| Crystal | Symmetry | Case | Method | Remark | Static dielectric constant ε0 |
|---|---|---|---|---|---|
| tetragonal Cs₂NbOF₅ | I4mm, No. 107 | - | PBEsol | - | 7.6 |
| rhombohedral NaLaLiInCl₆ | R3, No. 146 | - | r2SCAN | - | 14.4 |
| orthorhombic ordered In₀.₂₅Al₀.₇₅P₀.₇₅As₀.₂₅ | Pmm2, No. 25 | external pressure of 4.5 GPa | r²SCAN+D4 | - | 10.0 |
| Zn4As2IBr | I-4 | +1.6% biaxial strain in the (100) plane, other dimensions held | PBEsol | doubtful | 17.4 |